Calculated properties

KAgRuF6 (P312), neutral K interstitial, 27-atom cell by r2SCAN+D3(BJ) -> net magnetic moment of the simulation cell (spin only) 5 μ_B, max. atomic spin moment ms 1.137 μ_B
Nb3Al2 (100) (P4/mbm, No. 127), 17.4 Å thick by HSE12s -> calculated energy gap 0.00 eV
In2GaBNP3 (P1) by GGA-PBEsol (remark: doubtful: the gap is so narrow that the bands may be inverted) -> directionally averaged hole effective mass (harmonic mean) 0.214 m_0
YScAgIn (F-43m, No. 216) by GGA-PBEsol -> mean density of states in a window of roughly ±0.4 eV centred on EF 0.871 states/eV per atom